Computed values

GGA-PBEsol run on As3 In4 N1 in P3m1, +2% [0001] uniaxial strain finished: calculated band gap = 0.00 eV
GGA-PBEsol run on Lu6 Se5 in C2/m, biaxially strained by +0.8% in the (001) plane finished: average DOS within approximately ±0.4 eV of the Fermi level = 0.528 states/eV per atom, energy difference ΔE with respect to the unstrained lattice = 0.893 meV atom⁻¹, average in-plane stress (tensile positive) = 0.856 GPa
PBEsol+DMFT run on Co2 Ga5 Ru3 in R-3m finished: highest long-lived on-site d-electron moment in the paramagnetic (PM) phase = 0.180 Bohr magnetons, instantaneous d-shell moment (maximum over sites) = 1.423 Bohr magnetons, quasiparticle mass renormalization = 1.305
vdW-DF2 run on tetragonal scheelite bismuth vanadate finished: calculated band gap = 2.28 eV